Calculated properties

Crystal	Space group	Case	Theory	Remark	Result
NiSi	Pnma	Pt on one Ni site paired with C displaced from the center of a second, vacant Ni site, MnP-type lattice, 96-site supercell, 3.37 Å apart on sites 2.69 Å apart, with 1 host neighbour(s) in common, C next to 4 Si and 1 Ni	RPBE on rescaled r2SCAN geometries	not checked against measurements; may include binding to the vacancy beside C; the interaction reaches far, so further shells and periodic images may matter	binding energy (positive for attraction) -0.060 eV
Cu	Fm-3m	pair of substitutional cobalt (replacing copper) and interstitial nitrogen atoms, 1.79 Å pair in a 108-site cell, 4 host atoms common to both first shells, N–Cu coordination number 5	r2SCAN	not checked against measurements; the functionals find different magnetic states; a lower filling of the d orbitals may be missing	binding energy (positive for attraction) 0.399 eV
Rh	Fm-3m	C-O interstitial pair, supercell: 108 sites, separation: 4.15 Å, shared host neighbors: none, Rh neighbors: 6 for C, 4 for O	RPBE on rescaled r2SCAN geometries	not checked against measurements; may not be converged with the cell's size	binding energy (positive for attraction) 0.025 eV
one oxygen atom on suspended monolayer 1H-MoS2 with a single top-side sulfur vacancy	-	-	HSE06-D3(BJ) on r2SCAN+rVV10 geometries	barely checked against measurements	E_ads at the preferred site (vs. isolated atom, > 0 if bound) 6.82 eV; formation energy at the deepest site with ½ O2 as reference -4.14 eV; lowest-energy-site energy relative to adsorption on the pristine layer -3.61 eV
CuAl2	I4/mcm	Si-C pair (Si on Cu's site and interstitial C), θ phase structure, 96-site supercell, 3.22 Å apart, sharing no host neighbours, C beside 4 Al	RPBE on rescaled r2SCAN geometries	not checked against measurements; the lone Si has another site of nearly the same energy; may not be converged with the k-mesh	binding energy (positive for attraction) -0.007 eV
one Cl atom on free-standing graphene with a single C vacancy whose 3 rim atoms are replaced by N	-	-	rev-vdW-DF2 on r2SCAN+rVV10 geometries	barely checked against measurements	E_ads at the preferred site (vs. isolated atom, > 0 if bound) 1.52 eV; formation energy at the deepest site with ½ Cl2 as reference -0.10 eV; lowest-energy-site energy relative to adsorption on the pristine layer -0.45 eV
one fluorine atom on suspended monolayer 1H-MoS2 with a single top-side sulfur vacancy	-	-	r2SCAN+rVV10	barely checked against measurements	E_ads at the preferred site (vs. isolated atom, > 0 if bound) 4.46 eV; formation energy at the deepest site with ½ F2 as reference -3.61 eV; lowest-energy-site energy relative to adsorption on the pristine layer -3.08 eV
Ir	Fm-3m	Al-F pair (Al on Ir's site and F off-centre on a vacant Ir site), 108-site supercell, 1.81 Å apart, on lattice sites 2.72 Å apart, sharing no host neighbours, F beside 2 Ir	RPBE on rescaled r2SCAN geometries	the same calculation in r2SCAN missed its lab check on indium's pairs in Cu and Ag; may include binding to the vacancy beside F	binding energy (positive for attraction) 0.912 eV